Simulation summary

Calculations on tetragonal LiAgGa₂ [P4/mmm] with r²SCAN+rVV10 yield a shear modulus of 27 GPa and an elastic modulus (E) of 72 GPa. Calculations on Ba2Zn2(PO4)2(TeO3) [P21/c] with DFT (r2SCAN) yield a shear modulus of 26 GPa and an elastic modulus (E) of 67 GPa. Calculations on rhombohedral CoSi₁₅N₃₂ [R-3] with DFT (r2SCAN) yield a shear modulus of 356 GPa and an elastic modulus (E) of 797 GPa. With r²SCAN+D4, we obtain for hexagonal LaHg₂ [P6/mmm] a shear modulus of 26 GPa and an elastic modulus (E) of 68 GPa. Calculations on tetragonal CdZn₄Se₅ [I-4m2] with r²SCAN+rVV10 yield a shear modulus of 25 GPa and an elastic modulus (E) of 67 GPa. With DFT (r2SCAN), we obtain for rhombohedral RbIn₇ [R-3m] a shear modulus of 9 GPa and an elastic modulus (E) of 24 GPa. Calculations on orthorhombic La₇Ru₃ [Pnma] with r²SCAN+rVV10 yield a shear modulus of 15 GPa and an elastic modulus (E) of 41 GPa. Calculations on cubic Sr₂Fe₂O₇ [Fd-3m] with DFT (r2SCAN) yield a shear modulus of 74 GPa and an elastic modulus (E) of 191 GPa. Calculations on Ca4Zr3V8TcO32 [Fmm2] with DFT (r2SCAN) yield a shear modulus of 51 GPa and an elastic modulus (E) of 136 GPa. Calculations on monoclinic Mg₂NbN₃ [C2/c] with DFT (r2SCAN) yield a shear modulus of 76 GPa and an elastic modulus (E) of 197 GPa. Calculations on BaCoO2 [Cmcm] with DFT (r2SCAN) yield a shear modulus of 29 GPa and an elastic modulus (E) of 79 GPa. With DFT (r2SCAN), we obtain for monoclinic La₂IrGe₂ [C2/m] a shear modulus of 31 GPa and an elastic modulus (E) of 83 GPa. Calculations on cubic BaCaTi₂O₆ [Fm-3m] with DFT (r2SCAN) yield a shear modulus of 119 GPa and an elastic modulus (E) of 294 GPa. With DFT (r2SCAN), we obtain for tetragonal Ba₂AgTe₄ [P-4m2] a shear modulus of 17 GPa and an elastic modulus (E) of 45 GPa. Calculations on trigonal Sr₉Pb₃O₂ [P-3m1] with DFT (r2SCAN) yield a shear modulus of 31 GPa and an elastic modulus (E) of 73 GPa. Calculations on TmNiC2 [Amm2] with DFT (r2SCAN) yield a shear modulus of 110 GPa and an elastic modulus (E) of 274 GPa.